Simulation summary

compound & space group & case & method & remark & result \\
\hline
Be$_4$CdTe$_5$ & I-4m2 & - & GFN1-xTB (tight binding) & without LO-TO splitting & highest zone-center phonon 635 cm⁻¹ \\
Al$_2$SnTe & I-42d & - & PET-OMAD-S (machine-learned potential) & - & elastic constant C44 27.49 GPa; Poisson's ratio (Hill average) 0.291; longitudinal speed of sound in a polycrystal 4.150 km/s; transverse speed of sound in a polycrystal 2.252 km/s; elastic Debye temperature 241.0 K \\
AuPdIn & C2/m & - & r2SCAN & - & density 13.16 g/cm³; mean distance to the nearest neighbour 2.784 Å; lattice constant a 8.710 Å; lattice constant b 4.367 Å; lattice constant c 5.662 Å; β of the conventional cell 101.5 ° \\
tungsten(III) oxide & P6$_3$/mmc & - & HSE06+D3(BJ) & without LO-TO splitting & highest zone-center phonon 730 cm⁻¹ \\
ScNi$_4$Pb & Cmmm & - & optB86b-vdW & - & volume 14.9 Å³ per atom \\
Au$_3$Cu$_2$In & P-6m2 & - & LDA & doubtful & density of states within about 0.2 eV of the Fermi level 0.259 states/eV per atom \\
VNbMoP$_3$ & R3 & - & SOGGA & - & volume 14.1 Å³ per atom \\
CsAgSnCl6 & P312 & +2.25% shear strain between [11-20] and [1-100] & r2SCAN & - & mean distance to the nearest neighbour 2.601 Å; shortest distance from Ag to its first shell of neighbours 2.737 Å; longest distance from Ag to its first shell of neighbours 2.771 Å \\